Calculated properties

Compound & System & Method & Remark & Result \\
\hline
V_O filled by one H in low-density amorphous InGaZnO₄ (mass density 5.53 g/cm³) & averaged over sites & DD-PBE0 & a learned potential made the glass; not checked against measurements & lowest barrier for a single H hop between metal atoms, charge state +1 1.49 eV; lowest activation energy for one-step transfer of H from metal to oxygen forming OH, charge +1 1.22 eV \\
SiH(NMe2)3 adsorbed on amorphous SiO2 with 4.1 OH per nm² & molecular adsorbate, areal density 0.69 nm⁻² & r2SCAN+rVV10 & one small patch, and a learned potential made the glass; the surface is metastable, as it has a lower form & Bader charge on the adsorbate (net, positive for electron loss) 0.16 e; vacuum level shift ΔE_vac due to adsorption -0.63 eV \\